1. MnNiCl4, 2D form, on the lattice of CdNiCl4: r2SCAN+rVV10 IP 6.87 eV
2. BiSbS3, 2D form, +6% biaxial strain in its plane: SCAN IP 6.50 eV